SnGeSi (P-3m1) by hybrid DFT (HSE06) -> density of electronic states g(E) within roughly 0.2 eV on either side of the Fermi level 0.116 states/eV per atom
Cu3Ga2Sn (Amm2, No. 38) by DFT (r2SCAN) -> density of electronic states g(E) within roughly 0.2 eV on either side of the Fermi level 0.357 states/eV per atom
Mo2TiSe3Te3 (Cm, No. 8), constrained to the Hf2TiSe3Te3 lattice by rev-vdW-DF2 -> density of electronic states g(E) within roughly 0.2 eV on either side of the Fermi level 0.548 states/eV per atom
FeNbF6 (Fm-3m, No. 225), under 6 GPa pressure by DFT (r2SCAN) (remark: doubtful: the run may have ended in a false, metastable or unconverged electronic or spin state) -> density of electronic states g(E) within roughly 0.2 eV on either side of the Fermi level 0.534 states/eV per atom, spin polarization P close to the Fermi level -100 %
Ru2Co5Ni (I4/mmm, No. 139) by hybrid DFT (HSE06) (remark: doubtful: the cell isn't fully relaxed) -> density of electronic states g(E) within roughly 0.2 eV on either side of the Fermi level 0.378 states/eV per atom, spin polarization P close to the Fermi level -41.97 %, largest local magnetic moment (spin contribution) 2.287 μB
Sb2PBi (I-42d, No. 122) by DFT (LDA) (remark: doubtful) -> density of electronic states g(E) within roughly 0.2 eV on either side of the Fermi level 0.593 states/eV per atom
MgSiN2 (P-6m2) by r2SCAN+rVV10 -> density of electronic states g(E) within roughly 0.2 eV on either side of the Fermi level 0.538 states/eV per atom, average v_F 1.939 10⁵ m/s
HfPd2In (P4/mmm, No. 123), [100] axis strained by +1.5%, remaining dimensions unchanged by LDA (VWN) -> density of electronic states g(E) within roughly 0.2 eV on either side of the Fermi level 0.522 states/eV per atom, average v_F 4.042 10⁵ m/s
niobium(II) sulfide (Fm-3m, No. 225) by rSCAN -> density of electronic states g(E) within roughly 0.2 eV on either side of the Fermi level 0.908 states/eV per atom, average v_F 7.185 10⁵ m/s
Ta2TiSi2C5 (P3m1, No. 156) by DFT (r2SCAN) -> density of electronic states g(E) within roughly 0.2 eV on either side of the Fermi level 0.288 states/eV per atom
rhombohedral barium bismuth oxide by DFT-PBEsol -> density of electronic states g(E) within roughly 0.2 eV on either side of the Fermi level 0.098 states/eV per atom
TiPt2S2Se4 (P3m1, No. 156) by HSE06+D3(BJ) -> density of electronic states g(E) within roughly 0.2 eV on either side of the Fermi level 0.155 states/eV per atom
WMo2Ni2 (I4mm, No. 107), under uniaxial strain of -2.4% in the [001] direction by DFT (LDA) -> density of electronic states g(E) within roughly 0.2 eV on either side of the Fermi level 0.351 states/eV per atom
Fe5Sn (P4/mmm, No. 123) by r2SCAN+SOC -> density of electronic states g(E) within roughly 0.2 eV on either side of the Fermi level 0.601 states/eV per atom, largest local magnetic moment (spin contribution) 2.889 μB, magnitude of the largest atomic orbital magnetic moment 0.063 μB
W2Mo5Co (Pmmm, No. 47) by DFT-PBEsol -> density of electronic states g(E) within roughly 0.2 eV on either side of the Fermi level 0.832 states/eV per atom, spin polarization P close to the Fermi level -20.22 %, Voigt–Reuss–Hill shear modulus 114.1 GPa, Young's modulus (Voigt–Reuss–Hill average) 301.2 GPa, largest local magnetic moment (spin contribution) 1.231 μB, Poisson's ratio from the Hill-averaged bulk and shear moduli 0.320
Hf6InGaN (F-43m, No. 216) by DFT (r2SCAN) -> density of electronic states g(E) within roughly 0.2 eV on either side of the Fermi level 0.818 states/eV per atom
Hf2V (C2/m, No. 12) by DFT-PBEsol -> density of electronic states g(E) within roughly 0.2 eV on either side of the Fermi level 1.282 states/eV per atom
RuNb2Cr2N5 (Imm2, No. 44) by DFT (r2SCAN) -> density of electronic states g(E) within roughly 0.2 eV on either side of the Fermi level 0.284 states/eV per atom, spin polarization P close to the Fermi level -8.01 %, largest local magnetic moment (spin contribution) 2.652 μB
ZrPdAg (I4mm, No. 107) by WC -> density of electronic states g(E) within roughly 0.2 eV on either side of the Fermi level 0.471 states/eV per atom, average v_F 4.519 10⁵ m/s
FePt2Ag (P4/mmm, No. 123), constrained to the FePt2Zn lattice by N12 -> density of electronic states g(E) within roughly 0.2 eV on either side of the Fermi level 0.700 states/eV per atom, average v_F 4.636 10⁵ m/s, spin polarization P close to the Fermi level -34.19 %, largest local magnetic moment (spin contribution) 2.751 μB, E_MAE (easy axis > 0) 0.625 meV per atom, magneto-crystalline anisotropy energy (MAE) per volume (positive values favour an easy axis) 7.274 MJ/m³
Hf6SnBi2 (P-62m), +3% uniaxial strain along [0001] by r2SCAN+D3(BJ) -> density of electronic states g(E) within roughly 0.2 eV on either side of the Fermi level 0.344 states/eV per atom
Sr2Au4AgSn3 (P-4m2, No. 115), +2% isotropic strain within the (001) plane by hybrid DFT (HSE06) -> density of electronic states g(E) within roughly 0.2 eV on either side of the Fermi level 0.296 states/eV per atom, energy relative to the unstrained structure 3.691 meV per atom, mean biaxial stress (tension positive) 1.219 GPa
Fe2CoMn3 (P2/m, No. 10) by optB88-vdW+SOC (remark: not the ground state; doubtful) -> density of electronic states g(E) within roughly 0.2 eV on either side of the Fermi level 1.503 states/eV per atom
In2AgAu3Sn3 (P3m1, No. 156) by DFT (r2SCAN) (remark: doubtful) -> density of electronic states g(E) within roughly 0.2 eV on either side of the Fermi level 0.285 states/eV per atom
La5Ag4Cd (P4/mmm, No. 123), -1% isotropic strain within the (001) plane by vdW-DF-cx -> density of electronic states g(E) within roughly 0.2 eV on either side of the Fermi level 1.140 states/eV per atom
Ni3Ag3Ga2 (Pmmm, No. 47), constrained to the Ni3Cu3Ga2 lattice by hybrid DFT (HSE06) -> density of electronic states g(E) within roughly 0.2 eV on either side of the Fermi level 0.212 states/eV per atom, Voigt–Reuss–Hill shear modulus 94.69 GPa, Young's modulus (Voigt–Reuss–Hill average) 257.6 GPa, Poisson's ratio from the Hill-averaged bulk and shear moduli 0.360, polycrystalline longitudinal sound velocity 6.189 km/s, transverse sound velocity v_t of the polycrystalline aggregate 2.893 km/s
Cd2Hg3S2Te3 (Imm2, No. 44), under 3 GPa pressure by DFT (LDA) -> density of electronic states g(E) within roughly 0.2 eV on either side of the Fermi level 0.364 states/eV per atom
Sc4ZrCd5 (P4/mmm, No. 123) by rev-vdW-DF2 -> density of electronic states g(E) within roughly 0.2 eV on either side of the Fermi level 1.100 states/eV per atom
AsS2 (P-3m1, No. 164) by rev-vdW-DF2 -> density of electronic states g(E) within roughly 0.2 eV on either side of the Fermi level 0.474 states/eV per atom, average v_F 4.742 10⁵ m/s, Voigt–Reuss–Hill shear modulus 17.50 GPa, Young's modulus (Voigt–Reuss–Hill average) 45.80 GPa, C11 116.8 GPa, C12 53.00 GPa
YPd2Tl3 (P6/mmm, No. 191) by hybrid DFT (HSE06) -> density of electronic states g(E) within roughly 0.2 eV on either side of the Fermi level 0.367 states/eV per atom
Au4Pd4Ge (I4/mmm, No. 139) by DFT-PBEsol -> density of electronic states g(E) within roughly 0.2 eV on either side of the Fermi level 0.406 states/eV per atom, Voigt–Reuss–Hill shear modulus 37.40 GPa, Young's modulus (Voigt–Reuss–Hill average) 104.7 GPa, C11 273.2 GPa, C12 120.2 GPa, C13 149.2 GPa
GeSiC2 (R3m, No. 160) by DFT (LDA) -> density of electronic states g(E) within roughly 0.2 eV on either side of the Fermi level 0.170 states/eV per atom